DFT results

Task: estimate the DFT-r2SCAN result for Nb4CoIr3 (space group Pm) (remark: doubtful: the cell and its end members may not have kept one structure).
Answer: energy of mixing from NbCo and NbIr in the Pnma structure 14.10 meV/atom